First-principles data

| crystal | space group | system | method | remark | result |
|---|---|---|---|---|---|
| YNi$_{2}$Cu (11-20) | R-3m, #166 | 8.1 Å thick film | DFT-r2SCAN | - | electronic density of states near the Fermi level (within about 0.2 eV) 0.582 states/eV per atom |
| ordered Hf$_{0.5}$Zr$_{0.5}$Cu$_{3}$ | Pmm2, #25 | neutral $\mathrm{v_{Cu}}$ center (site 3 of 4), supercell size: 32 atoms | DFT-r2SCAN | - | electronic density of states near the Fermi level (within about 0.4 eV) 0.496 states/eV per atom |
| lithium thioindate (100) | Pna2$_{1}$, #33 | 3.4 Å thick film | DFT-PBEsol | - | surface energy γ 0.42 J/m² |
| TaSn$_{2}$ (0001) | P6$_{4}$22, #181 | 14.8 Å thick film | r2SCAN+SOC | - | workfunction 4.30 eV |
| SnGe3 | I-42d | Ga substituting for Sn, 1 in 8 | SevenNet-0 (machine-learned potential) | - | substitution energy E$_{sub}$ -0.13 eV |
| BaCaC2O6 | P21/m | (010) surface, 7.8 Å film | HISS | - | electron affinity χ 1.13 eV |
| CdI2-type calcium iodide | P-3m1, #164 | 2D slab, 4L | r2SCAN+D3(BJ)-ATM | - | electron affinity χ 2.76 eV |
| ThPo$_{2}$Br$_{2}$ (001) | C2/m, #12 | 20.2 Å thick film | BEEF-vdW | - | calculated electronic band gap 0.00 eV |
| Ca3N2 | R-3c | (10-10) surface, 7.1 Å film | DFT-r2SCAN | - | surface energy γ 0.92 J/m² |
| CrAlF$_{6}$ | R-3, #148 | neutral $\mathrm{v_{Al}}$ center, pure-element reservoirs, 32-atom supercell | DFT-HSE06 | doubtful: it includes the strain energy of another functional's geometry | formation energy 14.26 eV |
| CdZn3Se2Te2 | P3m1 | (11-20) surface, 4.2 Å film | DFT (LDA) | - | ionization potential 5.93 eV |
| Y$_{8}$IrZn$_{2}$ | P-1, #2 | neutral $\mathrm{Y_{Zn}}$ center, supercell size: 33 atoms | r2SCAN+D3(BJ)-ATM | - | electronic density of states near the Fermi level (within about 0.4 eV) 0.831 states/eV per atom |
| WTiMo2Te8 | P-6m2 | - | r2SCAN+rVV10 | - | lattice parameter a 3.586 angstrom; unit-cell parameter c 28.25 angstrom |
| Mg$_{5}$Rh$_{4}$Pd (110) | P4/mmm, #123 | 4.4 Å thick film | PET-OMAD-S (machine-learned potential) | - | surface energy γ 1.49 J/m² |
| MgSc$_{6}$SnN$_{8}$ | P-42m, #111 | $\mathrm{Si_{N}}$ center (next to 1 Mg and 3 Sc), on 1 of 16 sublattice sites | DFT-HSE06 | doubtful | calculated largest energy gap near the Fermi level 0.887 eV |
| Rh$_{2}$PdSb | I4/mmm, #139 | neutral $\mathrm{v_{Rh}}$ center, supercell size: 32 atoms | DFT-PBEsol | - | electronic density of states near the Fermi level (within about 0.4 eV) 0.864 states/eV per atom |